Simulation summary

Within RPBE//rev-vdW-DF2, the loss of one H atom from adsorbed CH$_3$NH$_2$ to the Al/Rh-terminated RhAl(110) surface, leaving CH$_3$NH* and H* (remark: not checked against measurements) is found to have a reaction energy relative to isolated adsorbed species, without coadsorbate interactions of 0.19 eV.

The etch step CHF3(g) → CHF (on 1 O) + 2 F (each on 1 Ir) (CHF3 breaking its C-F bond) on bare IrO2(110) (1.20 nm² cell) was studied in rev-vdW-DF2//r2SCAN+rVV10 (remark: not checked against measurements; a lower path may exist; a structure isn't fully relaxed; its electronic state is in doubt), where its reverse activation energy equals 2.76 eV.

a polar o-phase (Pca21) ZrO$_2$ (110) film with 8 layers of metal ions and vacuum on both sides (polar axis c, with 3 HCl taken up on each face per 37 Å² cell) was studied in r2SCAN+rVV10 (remark: not checked against measurements), where its surface stress along the 5.08 Å cell edge (tensile positive) equals -2.37 N/m, its transverse surface stress (90° to the 5.08 Å cell axis, tensile > 0) equals -1.55 N/m and its absolute shear surface stress along the 5.08 Å lattice vector equals 0.00 N/m.

gaseous Ga(NH2)3 (name: triamidogallium) was studied in B2GP-PLYP-D3(BJ)//ωB97X-D3(BJ) (remark: not checked against measurements; the ion is at best metastable), where its AEA equals -0.27 eV and its VDE (anion) equals 0.59 eV.

Within optB88-vdW//r2SCAN+rVV10, the reaction SiH2I2 → SiH2I* + I* at a full inhibitor layer of aniline (bound by aniline → C6H6N* + ½ H2; 2.0 per nm²) on bare W(110) (1.48 nm² cell) (remark: not checked against measurements) is found to have a reaction energy from the separated reactants to the adsorbed products of -2.98 eV.

Within transition-state theory on PBEsol with r2SCAN+rVV10's prefactor, a single Ru adatom on Cu(100) (remark: the same calculation in r2SCAN+rVV10 missed its lab check on barriers; the prefactor is assumed, and may be tenfold off) is found to have an exchange frequency per pathway with a surface atom at 25 °C of 5.0 s⁻¹, an exchange frequency per pathway with a surface atom at 100 °C of 1200 s⁻¹, an exchange frequency per pathway with a surface atom at 250 °C of 640000 s⁻¹ and an exchange frequency per pathway with a surface atom at 400 °C of 2.1e+07 s⁻¹.

the gas-phase electron-impact dissociative ionization BOCl + e⁻ → O⁺ + BCl + 2e⁻ was studied in r2SCAN-D4//ωB97X-D3(BJ) (remark: not checked against measurements), where its thermodynamic threshold (T = 0 K) equals 22.08 eV.

Within DD-r2SCAN, Cl on Si's site in diamond cubic Si in Fd-3m (net spin 0 μB at charge +1 and 1 μB at charge 0) (remark: the spin is unsure; may be a broken-symmetry spin state; such values missed their lab check) is found to have a lattice relaxation energy in charge state +1, starting from the relaxed structure of charge state 0 of 0.18 eV, a Huang–Rhys factor in charge state +1, starting from the geometry of charge state 0 of 9.9, an effective phonon frequency ħΩ for charge state +1 in the +1/0 configuration coordinate diagram of 18 meV, a lattice relaxation energy in charge state 0, starting from the relaxed structure of charge state +1 of 0.15 eV, a Huang–Rhys factor in charge state 0, starting from the geometry of charge state +1 of 8.0 and an effective phonon frequency ħΩ for charge state 0 in the +1/0 configuration coordinate diagram of 18 meV.

Within r2SCAN+rVV10//rev-vdW-DF2, W$_2$(O$_2$CCF$_3$)$_4$ (solid) (molecules joined by long bonds, space group P-1, 1 formula unit per primitive cell, hypothetical packing copied from the Mo analogue) (remark: the same calculation in rev-vdW-DF2 missed its lab check on differences between like compounds; melting and decomposition are ignored; a very soft mode may overstate the entropy and pressure) is found to have a log10 of the 25 °C saturation vapor pressure in Pa of -9.8, a log10 of the 50 °C saturation vapor pressure in Pa of -7.5, a log10 of the 100 °C saturation vapor pressure in Pa of -4.0, a log10 of the 150 °C saturation vapor pressure in Pa of -1.3 and a sublimation temperature T$_{sub}$ at a vapour pressure of 1 mmHg of 512 K.

Within transition-state theory on optB88-vdW//r2SCAN+rVV10, the reaction tBuCOOH → C5H9O* + O* + H* (in which further bonds part too; tBuCOOH = pivalic acid) on bare (110) face of molybdenum (1.12 nm² cell, gas at 10 Pa) (remark: r2SCAN+rVV10 missed its lab check on sticking probabilities; other bonds change too) is found to have a log10 of the net rate per site in s⁻¹ at 150 °C, for this reaction in the absence of competing ones of 4.4, a log10 of the net rate per site in s⁻¹ at 250 °C, for this reaction in the absence of competing ones of 4.4, a log10 of the net rate per site in s⁻¹ at 350 °C, for this reaction in the absence of competing ones of 4.3 and a log10 of the net rate per site in s⁻¹ at 450 °C, for this reaction in the absence of competing ones of 4.3.

lithium interstitial in amorphous Ta$_2$N (relaxed from the largest voids, mean over sites) was studied in RPBE on r2SCAN geometries (remark: not checked against measurements; a learned potential made the glass; the glass settled further at some sites), where its solution energy with bulk lithium as the reference state equals -0.16 eV.

gaseous SBr (name: sulfur monobromide) was studied in ωB97M-V//ωB97X-D3(BJ), where its S 3p character of the vertically ionized orbital equals 75 %, its Br 4p character of the vertically ionized orbital equals 25 % and its root-mean-square orbital radius r$_{rms}$ of the electron removed by vertical ionization equals 1.6 Å.